formula & symmetry & system & method & remark & result \\
\hline
palladium monosilicide & #62 & freestanding 0.61-nm-thick (001)-oriented thin film, 8 atomic planes, Si termination top and bottom, bulk-truncated d$_{12}$(Si–Pd) = 0.73 Å, 300 K, I ∥ [100] & DFT (r2SCAN) & not checked against measurements & width-normalized ballistic conductance at ΔE$_F$ = -0.2 eV 3.13 G₀/nm; width-normalized ballistic conductance at ΔE$_F$ = -0.1 eV 2.72 G₀/nm; width-normalized ballistic conductance at ΔE$_F$ = +0.1 eV 3.88 G₀/nm; width-normalized ballistic conductance at ΔE$_F$ = +0.2 eV 3.68 G₀/nm \\
osmium & #194 & freestanding 1.08-nm-thick (0001)-oriented thin film, slab of 5 atomic layers, ordered O adlayer (7.7 atoms/nm²) on the top surface, 300 K, transport along [1$\bar{1}$00] & PBEsol on rescaled r2SCAN geometries & not checked against measurements & ballistic electrical conductance per unit transverse length 16.7 G₀/nm; G$_{ballistic}$/A 1.20 ×10¹⁵ S/m²; ballistic conductance per unit area relative to bulk 1.06; CRTA conductivity divided by the bulk value at identical τ 0.749; ballistic conductance normalised by that of the bare film for the same transport direction 0.761 \\
molybdenum disilicide & #139 & freestanding 2.94-nm-thick (110)-oriented thin film, slab of 13 atomic layers, ordered N adlayer (5.6 atoms/nm²) on the top surface, 300 K, transport along [1$\bar{1}$0] & RPBE on rescaled r2SCAN geometries & not checked against measurements & ballistic electrical conductance per unit transverse length 6.15 G₀/nm; G$_{ballistic}$/A 0.160 ×10¹⁵ S/m²; ballistic conductance per unit area relative to bulk 1.39; CRTA conductivity divided by the bulk value at identical τ 0.853; ballistic conductance normalised by that of the bare film for the same transport direction 0.736 \\
osmium monosilicide & #221 & freestanding 1.91-nm-thick (100)-oriented thin film, 13-atomic-layer slab, Si termination on both surfaces, 300 K, current ∥ [011] & PBEsol + non-self-consistent spin-orbit coupling on rescaled r2SCAN geometries & not checked against measurements; functionals differ widely on its moments; run without spin, though it may be magnetic & width-normalized ballistic conductance at ΔE$_F$ = -0.2 eV 14.3 G₀/nm; width-normalized ballistic conductance at ΔE$_F$ = -0.1 eV 14.3 G₀/nm; width-normalized ballistic conductance at ΔE$_F$ = +0.1 eV 12.5 G₀/nm; width-normalized ballistic conductance at ΔE$_F$ = +0.2 eV 10.3 G₀/nm \\
Cu3Al & Pmmn & free-standing 1.26 nm thick (100) film, with the a axis shorter than b, 6 atomic layers, 300 K, current along [010] & RPBE on rescaled r2SCAN geometries & not checked against measurements & ballistic electrical conductance per unit transverse length 14.2 G₀/nm; G$_{ballistic}$/A 0.857 ×10¹⁵ S/m²; ballistic conductance per unit area relative to bulk 0.899; CRTA conductivity divided by the bulk value at identical τ 0.751 \\
Al$_2$Sc & #227 & freestanding 2.4-nm-thick (111)-oriented thin film, 21 atomic planes, Al termination top and bottom, bulk-truncated d$_{12}$(Al–Sc) = 1.64 Å, 300 K, I ∥ [1$\bar{2}$1] & RPBE on rescaled r2SCAN geometries & not checked against measurements & width-normalized ballistic conductance at ΔE$_F$ = -0.2 eV 15.0 G₀/nm; width-normalized ballistic conductance at ΔE$_F$ = -0.1 eV 14.9 G₀/nm; width-normalized ballistic conductance at ΔE$_F$ = +0.1 eV 10.6 G₀/nm; width-normalized ballistic conductance at ΔE$_F$ = +0.2 eV 10.4 G₀/nm \\
Pt$_2$Al$_3$ & #164 & freestanding 2.99-nm-thick (10$\bar{1}$0)-oriented thin film, 25-atomic-layer slab, Al termination on both surfaces, 300 K, current ∥ [0001] & RPBE on rescaled r2SCAN geometries & not checked against measurements & width-normalized ballistic conductance at ΔE$_F$ = -0.2 eV 12.0 G₀/nm; width-normalized ballistic conductance at ΔE$_F$ = -0.1 eV 10.8 G₀/nm; width-normalized ballistic conductance at ΔE$_F$ = +0.1 eV 9.60 G₀/nm; width-normalized ballistic conductance at ΔE$_F$ = +0.2 eV 9.39 G₀/nm \\
titanium trialuminide & #139 & freestanding 1.13-nm-thick (101)-oriented thin film, Al3Ti-type (D022), 13 atomic planes, Al termination on both sides, truncated 0.87 Å above the next Al layer, 300 K, transport direction [1$\bar{1}$$\bar{1}$] & RPBE on rescaled r2SCAN geometries & not checked against measurements & ballistic electrical conductance per unit transverse length 5.30 G₀/nm; G$_{ballistic}$/A 0.357 ×10¹⁵ S/m²; ballistic conductance per unit area relative to bulk 0.710; CRTA conductivity divided by the bulk value at identical τ 0.538 \\
tantalum nitride & #225 & freestanding 0.64-nm-thick (111)-oriented thin film, 5-atomic-layer slab, Ta termination on both surfaces, 300 K, current ∥ [1$\bar{2}$1] & PBEsol + non-self-consistent spin-orbit coupling on rescaled r2SCAN geometries & not checked against measurements & ballistic electrical conductance per unit transverse length 5.49 G₀/nm; G$_{ballistic}$/A 0.674 ×10¹⁵ S/m²; ballistic conductance per unit area relative to bulk 0.425; CRTA conductivity divided by the bulk value at identical τ 0.188 \\
palladium silicide & #189 & freestanding 0.55-nm-thick (0001)-oriented thin film, 3-atomic-layer slab, Pd/Si-terminated on both sides with an as-cut spacing of 1.75 Å to the next Pd/Si layer, transport along [11$\bar{2}$0] at 300 K & PBEsol + non-self-consistent spin-orbit coupling on rescaled r2SCAN geometries & not checked against measurements & ballistic electrical conductance per unit transverse length 5.42 G₀/nm; G$_{ballistic}$/A 0.775 ×10¹⁵ S/m²; ballistic conductance per unit area relative to bulk 2.22; CRTA conductivity divided by the bulk value at identical τ 1.34 \\
TaP & I41md & free-standing 1.14 nm thick (001) film, 8 atomic layers, unlike faces with the top one Ta-terminated, with 9 N atoms/nm² adsorbed in an ordered layer on the top face, 300 K, current along the more conductive in-plane <100> axis & DFT (r2SCAN) & not checked against measurements & width-normalized ballistic conductance at ΔE$_F$ = -0.2 eV 8.08 G₀/nm; width-normalized ballistic conductance at ΔE$_F$ = -0.1 eV 7.30 G₀/nm; width-normalized ballistic conductance at ΔE$_F$ = +0.1 eV 4.48 G₀/nm; width-normalized ballistic conductance at ΔE$_F$ = +0.2 eV 3.70 G₀/nm \\
tantalum arsenide & #109 & freestanding 0.59-nm-thick (001)-oriented thin film, asymmetric slab of 4 atomic layers, ordered O adlayer (8.4 atoms/nm²) on the Ta-terminated top surface, 300 K, transport along the higher-conductivity in-plane <100> direction & PBEsol on rescaled r2SCAN geometries & not checked against measurements & ballistic electrical conductance per unit transverse length 4.28 G₀/nm; G$_{ballistic}$/A 0.569 ×10¹⁵ S/m²; ballistic conductance per unit area relative to bulk 14.0; CRTA conductivity divided by the bulk value at identical τ 15.1; ballistic conductance normalised by that of the bare film for the same transport direction 1.24 \\
zirconium trialuminide & #139 & freestanding 0.71-nm-thick (110)-oriented thin film, D0₂₃ structure, 5 atomic layers, Al-terminated on both faces, 300 K, current along [1$\bar{1}$0] & PBEsol + non-self-consistent spin-orbit coupling on rescaled r2SCAN geometries & not checked against measurements & ballistic electrical conductance per unit transverse length 3.88 G₀/nm; G$_{ballistic}$/A 0.426 ×10¹⁵ S/m²; ballistic conductance per unit area relative to bulk 0.981; CRTA conductivity divided by the bulk value at identical τ 0.498 \\
Ni$_2$Al$_3$ & #164 & freestanding 1.4-nm-thick (11$\bar{2}$0)-oriented thin film, at 300 K, for charge transport in the [0001] direction in a slab of 7 atomic planes & RPBE on rescaled r2SCAN geometries & not checked against measurements & ballistic electrical conductance per unit transverse length 10.2 G₀/nm; G$_{ballistic}$/A 0.556 ×10¹⁵ S/m²; ballistic conductance per unit area relative to bulk 1.24; CRTA conductivity divided by the bulk value at identical τ 0.977 \\
Pd2Al3 & P-3m1 & free-standing 2.06 nm thick (0001) film, 20 atomic layers, both faces Al-terminated and cut 1.02 Å above the next Pd layer, 300 K, current along [11-20] & PBEsol on rescaled r2SCAN geometries & not checked against measurements & width-normalized ballistic conductance at ΔE$_F$ = -0.2 eV 14.9 G₀/nm; width-normalized ballistic conductance at ΔE$_F$ = -0.1 eV 14.1 G₀/nm; width-normalized ballistic conductance at ΔE$_F$ = +0.1 eV 13.9 G₀/nm; width-normalized ballistic conductance at ΔE$_F$ = +0.2 eV 14.0 G₀/nm \\
copper dialuminide & #140 & freestanding 0.99-nm-thick (110)-oriented thin film, 9 atomic layers, Al termination on both faces, as-cut d$_{12}$ = 1.35 Å to the subsurface Al layer, ordered Cl overlayer on the top face, coverage 4.9 atoms nm⁻², T = 300 K, I ∥ [001] & PBEsol on rescaled r2SCAN geometries & not checked against measurements & ballistic electrical conductance per unit transverse length 7.26 G₀/nm; G$_{ballistic}$/A 0.568 ×10¹⁵ S/m²; ballistic conductance per unit area relative to bulk 0.496; CRTA conductivity divided by the bulk value at identical τ 0.289; ballistic conductance normalised by that of the bare film for the same transport direction 0.613 \\